Computed values

Within band alignment (HSE06, as a correction to r2SCAN+rVV10), the (010) face of lead hafnium oxide Pb2HfO6 [Pbcn, #60] (against: Si) is found to have a HSE06 conduction band offset relative to silicon of -1.74 eV, a HSE06 hole injection barrier from silicon of 2.69 eV and a minimum band offset relative to silicon (HSE06) of -1.74 eV.
Within r2SCAN, the (001) face of MnPtAu intermetallic [Imm2, #44] is found to have a surface formation energy of 1.43 J/m2.
The (001) surface of Ru5Os3PdPt [Pm] was studied in RPBE (remark: relaxed again to a volume 8% larger than its try's), where its hydrogen adsorption energy calculated with the RPBE functional equals -0.17 eV.
Within r2SCAN, TiHfCN [P4/nmm, #129] is found to have an average volume per atom of 11.1 Å³/atom.
Within r2SCAN, the titanium iron antimonide Ti2Fe3Sb2 [R3m, #160] is found to have a bulk modulus B of 86 GPa.
Ca3TeO6 [R-3] was studied in r2SCAN, where its mass per unit volume equals 4.06 g/cm3, its formation energy with respect to competing phases equals -75 meV atom⁻¹ and its E_coh equals 5.18 eV/atom.
Within PBEsol, Mg2Zr intermetallic [P-3m1, #164] is found to have an enthalpy of formation of 0.02 eV/atom.
Within r2SCAN, the (10-10) face of potassium tin phosphide KSnP [P63mc, #186] is found to have an E_vac − E_F of 3.00 eV.
Hf7Ge15O40(BO4)(AsO4) [P1] (no spin) was studied in r2SCAN, where its enthalpy of formation equals -2.30 eV/atom.
Within r2SCAN, ScRu2Ga intermetallic [P4/mmm, #123] is found to have a shear modulus G of 79 GPa and a modulus of elasticity in tension of 208 GPa.
Within r2SCAN+rVV10, the yttrium thorium nitride Y3ThN4 [R-3m, #166] is found to have a shear modulus G of 112 GPa and a modulus of elasticity in tension of 276 GPa.
Within r2SCAN, CsSbSe2 [C2/c, #15] is found to have an enthalpy of formation of -0.83 eV/atom.